| crystal | space group | case | functional | remark | result |
|---|---|---|---|---|---|
| complex of one oxygen vacancy and 2 fluorine atoms near the a-Al2O3/a-InGaZnO4 interface | - | at a depth of 0.2 Å in amorphous InGaZnO4 from interface 1 | HSE06 | one site in one model; this method missed its lab check | trap energy E_T − E_V for the +2/0 transition, with respect to the a-InGaZnO4 valence band 1.34 eV |
| bare tungsten(110) versus amorphous SiO2, OH coverage 4.1 nm⁻² | - | initial uptake of bis(cyclopentadienyl)dimethylhafnium after the inhibitor acetic acid (100 Pa; a full layer wherever it stays), precursor partial pressure 10 Pa | transition-state theory on optB88-vdW//r2SCAN+rVV10 (no better than guessing on published processes) | r2SCAN+rVV10 missed its lab check on sticking probabilities; first steps on ideal surfaces, not a film's selectivity; one patch of a glass that a learned potential made; the limits are for a further step that takes 1 s or no time; the slab has a lower form; this approach missed its lab check on selectivity; uptake on SiO2 may be too low; uptake on W(110) may be too low | lower bound on the uptake rate on W(110) relative to that on SiO2 at 150 °C, as log10 -75.1; upper bound for the uptake rate on W(110) relative to that on SiO2, as log10, at 150 °C -70.0 |
| HCOO* → CO2* + H* on W(110) | - | - | rev-vdW-DF2 | this method missed its lab check | activation energy from the adsorbed reactant 0.64 eV |
| gaseous CoCp(NH3) | - | name: ammine(cyclopentadienyl)cobalt | ωB97M-V without VV10//ωB97X-D3(BJ) | not checked against measurements | mean static electronic polarisability 13.9 Å3 |
| gas-phase reaction Si(iBu)(NMe2)3 → Si(NMe2)3 + iBu | - | - | a collision-limit estimate on ωB97M(2)//PBE0-D3(BJ) | not checked against measurements | log10(k∞,max/s⁻¹) at 200 °C -20.1; log10(k∞,max/s⁻¹) at 300 °C -12.8; log10(k∞,max/s⁻¹) at 400 °C -7.7 |
| O_i point defect near the interface of a-HfO2 on a-InGaZn4O7 | - | 1.9 Å from interface 1 in a-HfO2, coordinated by 2 Hf and 1 O in the +2 charge state and by 4 Hf in the -2 charge state | TASK | one site in one model; the same calculation in HSE06 missed its lab check | effective U for charge state 0 1.07 eV; effective U for charge state -1 -0.78 eV |
| F-43m InP containing 6.1×10²⁰ cm⁻³ of S_P defects (3.12% of P sites) | - | ordered neutral dopants, r2SCAN+rVV10 lattice parameters of the pristine host, spin-orbit coupling neglected | HSE06 on r2SCAN geometries | not checked against measurements | band velocity at E_F normalised to the undoped value after correction for band folding by the dopant array 0.98; spectral weight retained by the unfolded band at E_F 97 %; S character of the band at the Fermi surface 2.3 %; replaced-atom character of the undoped band at the Fermi surface 1.3 % |
| NHNH adsorbed on Ru(0001) | - | - | RPBE//rev-vdW-DF2 | the same calculation in rev-vdW-DF2 missed its lab check | ΔE_ads (negative for stable adsorption) -1.64 eV; E_form using NH3 gas and H2 gas as references 1.61 eV |
| cubic BN (boron nitride) | F-43m | tensile axis ∥ [111], all other σ_ij = 0 | r2SCAN | not checked against measurements | engineering strain corresponding to the ideal tensile strength 9.5 % |
| Mo(110) with 0.9×10¹⁴ F/cm² on its terrace | - | etch step *MoO + *F → MoOF(g) (the Mo is an adatom, and takes F from the terrace), A = 1.12 nm² per surface cell | transition-state theory on RPBE//r2SCAN+rVV10 | not checked against measurements; a higher saddle may lie on the way; the products lie above the transition state | log10 of the first-order rate constant k (s⁻¹) for crossing the barrier at 25 °C 9.9; log10 of the first-order rate constant k (s⁻¹) for crossing the barrier at 250 °C 11.2; log10 of the first-order rate constant k (s⁻¹) for crossing the barrier at 600 °C 11.8 |
| CH3CCH adsorbed on Ni(111) | - | - | optB88-vdW//rev-vdW-DF2 | the same calculation in rev-vdW-DF2 missed its lab check on binding energies | ΔG_ads (harmonic approximation, 200 °C, 10 Pa) -1.28 eV; ΔG_ads (harmonic approximation, 300 °C, 10 Pa) -1.02 eV; ΔG_ads (harmonic approximation, 400 °C, 10 Pa) -0.76 eV |
| one Mo atom replacing one Al atom 5.8 Å under the Al-terminated (100) face of RuAl | - | - | rev-vdW-DF2 | this method missed its lab check on pure metals | substitution energy of Mo for Al relative to bulk Mo and bulk Al 0.61 eV |
| a shorted capacitor of polar (Pca21) HfO2 (001) between Re(0001) electrodes | - | 8 cation planes thick, hcp Re strained to fit the film, abrupt single-domain model, polarization counted from cubic fluorite | PBEsol with a finer k-mesh on r2SCAN+rVV10 geometries | the same calculation in r2SCAN+rVV10 missed its lab check; the electrode is strained by up to 5.3%; includes any change in the interface's bonding | change in electron barrier height on polarisation reversal (pointing away from the electrode minus towards it) -0.97 eV |
| amorphous SiO2 of ordinary density, built by bond switching | - | one Kr atom | r2SCAN on r2SCAN+rVV10 geometries | the same calculation in r2SCAN+rVV10 missed its lab check on average over such films; the glass is a bond-switching model | activation energy for permeation, from the gas phase to the top of the easiest path through the glass (median of 5 cells) 1.79 eV; median E_a for diffusion (highest transition state on the easiest route through the glass vs. the most stable site, n = 5 cells) 1.74 eV |
| H3O⁺-assisted hydrolysis of Si(NH2)3–N(CH3)2 (a cluster mimicking SiCN) at the Si–N bond in water | - | microsolvated by 3 extra waters, 1 mol/L etchant, associative route | LC-ωPBE-D3(BJ)/SMD//B3LYP-D4 | this method missed its lab check | free energy of the pre-reaction complex with respect to the isolated reactants at 25 °C -44.3 kJ/mol; first transition-state free energy referenced to the reactants at infinite separation (silicon–oxygen bond formation, 25 °C) -15.9 kJ/mol; G_rel of the 1st intermediate (adduct, T = 25 °C, referenced to separated reactants) -26.1 kJ/mol; ΔG‡ of TS2 (3 H transfers) measured from the separated reactants at 25 °C -14.5 kJ/mol; G_rel of intermediate 2 (adduct, 25 °C, reference: reactants at infinite separation) -97.6 kJ/mol; free energy of the third transition state (Si-N bond breaking with hydrogen transfer) with respect to the isolated reactants at 25 °C -58.3 kJ/mol |
| Ti(CH3CH(CH3)O)2(NH3) adsorbed on N/Ti-terminated TiN(100) | - | - | RPBE//rev-vdW-DF2 | the same calculation in rev-vdW-DF2 missed its lab check | ΔE_f (vs. Ti(s), CH4(g), H2O(g), NH3(g), H2(g)) 3.12 eV |